| Compound | Space group | System | Functional | Result |
|---|---|---|---|---|
| LaFeF6(001) | Fm-3m | 4.3 Å thick layer | PBEsol+U+SOC | maximum site-projected spin moment 4.392 μB; largest absolute orbital contribution to an atom's magnetic moment 0.006 μB |
| Nb3Ru | Fm-3m | neutral H interstitial, 32-atom cell | r²SCAN | maximum change in position of a host atom 0.101 Å |
| Ca2Cu4ZnGe3 | P-4m2 | gallium atom occupying a zinc lattice site (Ga_Zn), 1 out of 4 | HSE06 | substitution energy -0.2 eV |
| Mg6Pt5Au | P2/m | - | MS-B86bl | electronic density of states near the Fermi level (within about 0.4 eV) 0.234 states/eV per atom |